formula; space group; system; functional; result
Cr1 Fr1 K2 O4 (1 0 0) surface; I4̄2m; 12.7 Å film; r2SCAN; "average nearest-neighbor distance 2.087 angstrom; film thickness t from the outermost nuclear positions 11.26 angstrom; smallest interatomic separation 1.668 angstrom"
Al1 Fe1 Hf1 Rh1; -; film with its surfaces parallel to the (110) planes, about 9 Å thick, with Ga for the outermost Al; PBEsol; "average nearest-neighbor distance 2.570 angstrom; separation of the outermost nuclei along the surface normal 6.646 angstrom; distance from a substituted site to the nearest host atom in the film 2.569 angstrom"
As2 Ir1 La1 (112̄0) surface; R3̄m; 6.1 Å film; r2SCAN; "average nearest-neighbor distance 2.583 angstrom; film thickness t from the outermost nuclear positions 4.289 angstrom; smallest interatomic separation 2.408 angstrom"
MgNi2Sb; Fm-3m; (110) surface, 4.3 Å film; r2SCAN; "average nearest-neighbor distance 2.555 angstrom; film thickness t from the outermost nuclear positions 2.830 angstrom; smallest interatomic separation 2.553 angstrom"